First-principles data

We ran LAK on r²SCAN geometries on an O atom (bonded to 1 In and 2 Zn; 2.74 Å from the defect) at interstitial H (charge -1; as H on metal; nearest metals Ga at 1.6 Å, Zn at 1.7 Å, In at 3.3 Å, Ga at 3.4 Å and In at 3.4 Å) in amorphous InGaZnO4 of low density (5.24 g/cm³) (remark: such values missed their lab check; a learned potential made the glass; usually not the lowest form at this charge) and found that its NQCC C_Q for ¹⁷O is 4.70 MHz.
When AlClI3* dissociation to AlClI2* + I* on the Al3Sc(111) surface exposing both Al and Sc is calculated with r²SCAN+rVV10//rev-vdW-DF2 (remark: the same calculation in rev-vdW-DF2 missed its lab check; further bonds break past the saddle), the activation energy (E_a) relative to the adsorbed reactant state is 0.21 eV.
When tetrakis(dimethylamido)hafnium adsorbed on a full inhibitor layer of trichloro(propyl)silane (bound by Si(nPr)Cl3 + H* → SiC3H7Cl2* + HCl; 2.5 per nm²), less one molecule per cell, on amorphous HfO2 with 6.7 OH per nm² (1.19 nm² cell) is calculated with ωB97M-V//r²SCAN+rVV10 (remark: not checked against measurements; one patch of a glass that a learned potential made), the ΔE_ads for the molecularly adsorbed state (negative = stable) is -1.12 eV.
When a peroxide O-O dimer (self-trapped holes, defect charge +2) in amorphous In-Ga-O (1:1 In:Ga) (within a few Å of a VBM O site, initial bond lengths: O–Ga 1.91 Å, O–In 2.04 and 2.13 Å) is calculated with HSE06 (relaxed in HSE06) (remark: a learned potential made the glass; not checked against measurements, and a related check on crystals missed; one site in one model), the effective U parameter (correlation energy) is -0.24 eV.
When the gas-phase reaction ZrF4 → ZrF3 + F is calculated with PBE0-D3(BJ) (remark: not checked against measurements), the ΔH_r(T = 298 K) is 638.2 kJ mol⁻¹ and the ΔS at 298 K and 1 bar is 148 J/(mol K).
We ran transition-state theory on r²SCAN+rVV10 on the reaction Si-C + H2O → Si-OH + H-C of one molecule with one Si-C bond in non-crystalline SiCN hydrogenated to 21 at.% H (cell formula Si46N32C26H28) (attack on Si bonded to 2 N and 2 C, cleaving one 1.91 Å bond to C that carries 1 H and 3 Si, at 84°, 114° and 122° to that bond, site chosen for low product energy) (remark: not checked against measurements; the glass is a bond-switching model; no tunnelling or back reaction) and found that its log10 of the pre-exponential factor in s⁻¹ at 25 °C, including the zero-point contribution is 13.3, its log10 of the pre-exponential factor in s⁻¹ at 400 °C, including the zero-point contribution is 12.1 and its log10 of the pre-exponential factor in s⁻¹ at 900 °C, including the zero-point contribution is 11.7.
When the reaction W(cyclo[CCHCHCHCH])(Cp)* → W(Cp)* + cyclo[CCHCHCHCH]* on W(110) is calculated with RPBE//rev-vdW-DF2, the activation energy (E_a) relative to the adsorbed reactant state is 0.86 eV.
We ran transition-state theory on rev-vdW-DF2//r²SCAN+rVV10 on octylphosphonic acid adsorbed on bare TiN(100) (1.78 nm² cell) (remark: not checked against measurements; crowded by its periodic images; the adsorbed molecule has all but reacted) and found that its Arrhenius desorption activation energy of the intact molecule at 250 °C is 1.74 eV, its log10 k_des (k_des in s⁻¹) for desorption of the intact molecule at 150 °C is 2.1, its log10 k_des (k_des in s⁻¹) for desorption of the intact molecule at 250 °C is 6.1, its log10 k_des (k_des in s⁻¹) for desorption of the intact molecule at 350 °C is 8.8 and its log10 k_des (k_des in s⁻¹) for desorption of the intact molecule at 450 °C is 10.7.